With PBEsol on r2SCAN+rVV10 geometries, we obtain for a freestanding ZrO$_2$ membrane with (011) faces and 8 cation layers, derived from the polar oIII polymorph (Pca2_1) (polarization axis c, -1.5% applied biaxial strain, 1 OH⁻ bound to the positively poled surface and as many H⁺ to the negatively poled one per 37 Å² cell) (remark: not checked against measurements; sensitive to the arrangement of H) a vacuum level (VL) offset of the +P face with respect to the −P face of 0.75 eV.